First-principles data

PBEsol gives In2AlGaNSb3 (Pmm2) a volume of 26 Å³ per atom.
r²SCAN gives BaY2O4 (Fd-3m) ((110) in-plane biaxial strain of +0.75%) a volume of 18 Å³ per atom.